First-principles data

the Au1 V1 (100) surface (No. 11) (10.9 Å film) was studied in PET-OMat-S (machine-learned potential), where its surface energy equals 1.3 J/m². Within optB88-vdW, the CaBe2Ge2-type SrPd2Sb2 (100) surface (13.9 Å film) is found to have a work function of 4.1 eV. Neutral antisite Hf on the Pt sublattice (Hf_{Pt}) in Hf2 Pt1 S6 (No. 164) (36-atom cell, from the pure elements) was studied in OFR2 (remark: doubtful: it includes the strain energy of another functional's geometry), where its defect formation energy equals -2.9 eV. The (010) surface of RuB (Immm) (4.9 Å film) was studied in HSE, where its density of states within about 0.2 eV of the Fermi level equals 0.486 states/eV per atom. Within SevenNet-l3i5 (machine-learned potential), substitutional As on the Se site (As_{Se}) in Mo3 S6 Se2 V1 (No. 44) (1 in 4) (remark: doubtful: it includes the strain energy of another functional's geometry) is found to have a substitution energy of 0.9 eV. Substitutional Gd on the Nb site (Gd_{Nb}) in niobium monoxide (NbO) (No. 221) (1 in 12) was studied in HSE (remark: doubtful), where its substitution energy equals 0.0 eV. Within PET-OMat-S (machine-learned potential), a neutral In-site vacancy (V_{In}) in In1 Ru2 Sn1 (No. 123) (32-atom cell, from the pure elements) is found to have a defect formation energy of 2.7 eV. Within GGA-PBEsol, Pb6Se5S (P-62m) is found to have a transverse speed of sound in a polycrystal of 1.703 km/s and an elastic Debye temperature of 185.9 K. the Np1 Pd2 Si2 (100) surface (No. 139) (4.0 Å film) was studied in MACE-MPA-0 (machine-learned potential) (remark: not the ground state), where its surface energy equals 1.4 J/m². Cd2 Hg1 S2 Se1 (No. 36) was studied in GGA-PBEsol, where its elastic Debye temperature equals 184.1 K. Within PBEsol+DMFT, the Cu5 Ni1 (11-20) surface (No. 164) (3.8 Å film) is found to have a largest lasting moment of a d shell in the paramagnet of 0.609 μB, a largest instantaneous moment of a d shell of 1.023 μB and a mass enhancement of the quasiparticles of 2.019. Within HSE06+D3(BJ), a sheet of TiSn4S5Se5 (Cm) (1 layer) is found to have an ionization potential of 6.5 eV.